Computed values

Bi2O3 (bismuth oxide) (R-3c), (0001) facet, film thickness 9.2 Å by DFT-PBEsol → surface energy 0.37 J/m2